Calculations on PdCo (space group P6̄m2) with PBE+rVV10L yield a magnetic moment of 1.1 μB per atom. When PdCo (Fm-3m) is measured, the saturation moment per atom is 1.16 μB (extrapolated to 0 K and infinite field, magnetic induction).
Calculations on an ordered MnGa₀.₅Al₀.₅(110) slab (space group Pmmm) (slab thickness = 6.5 Å) with PW91 yield a magnetic moment of 1.4 μB per atom.
With DFT-PBE, we obtain for a CuCo(100) slab (space group C2/m) (slab thickness = 8.2 Å) a magnetic moment of 0.9 μB per atom.
With PBE+D3(BJ), we obtain for VPBr (space group P6₃mc) a magnetic moment of 0.1 μB per atom.
With DFT-PBEsol, we obtain for CoHfSi (space group F4̄3m) a magnetic moment of 0.3 μB per atom.
With DFT (LDA), we obtain for TiRuO4 (space group Cmmm) a magnetic moment of 0.2 μB per atom.
With DFT-PBE, we obtain for a free-standing 2D crystal of VZr₂Se₆ a magnetic moment of 0.1 μB per atom.
Calculations on Zn₂CuMn (space group P4/mmm) with DFT-PBEsol yield a magnetic moment of 0.7 μB per atom.
With DFT-PBE, we obtain for Al₂FeMnF₁₀ (space group C2/m) a magnetic moment of 0.6 μB per atom.
With DFT-PBEsol, we obtain for a Ni₂Fe₅(100) slab (space group C2/m) (slab thickness = 4.1 Å) a magnetic moment of 2.1 μB per atom.
Calculations on a gamma-Ni(001) slab (slab thickness = 6.9 Å) with DFT-PBE yield a magnetic moment of 0.7 μB per atom.
With revTPSS, we obtain for alpha-FeSO4 (space group Cmcm) a magnetic moment of 0.7 μB per atom.